First-principles data

Calculations on cubic Ag2AlTi (Fm-3m, #225) with SOGGA yield a formation enthalpy of -0.12 eV per atom.
With r2SCAN, we obtain for tetragonal Au5SnZn4 (P4/mmm, #123) a formation enthalpy of -0.15 eV per atom.
With PBEsol, we obtain for triclinic MgNa2S3SeZr (P1, #1) a formation enthalpy of -1.42 eV per atom.
Calculations on tetragonal InNi2Ti2 (P4/mbm, #127) with PBEsol yield a formation enthalpy of -0.45 eV per atom.
Calculations on hexagonal AlNiZn2 (P63/mmc, #194) with vdW-DF-cx (remark: doubtful: it includes the strain energy of another functional's geometry) yield a formation enthalpy of -0.30 eV per atom.
With r2SCAN, we obtain for tetragonal CaOSnSr2 (P4/mmm, #123) a formation enthalpy of -1.72 eV per atom.
Calculations on tetragonal GeI4Tl2 (I4/mmm, #139) with WC (remark: doubtful: it includes the strain energy of another functional's geometry) yield a formation enthalpy of -0.58 eV per atom.
With PBEsol, we obtain for MgMnF6 (P312) a formation enthalpy of -2.79 eV per atom.